{"compound": "C6MoTa5(100) surface", "space_group": "C2/m, no. 12", "system": "film thickness 14.1 Å", "method": "PBEsol", "N(E) within ~0.2 eV of E_F [states/eV per atom]": 0.339}
{"compound": "AlGeNa(100) surface", "space_group": "P4/nmm, no. 129", "system": "film thickness 6.3 Å", "method": "PBE", "N(E) within ~0.2 eV of E_F [states/eV per atom]": 0.307}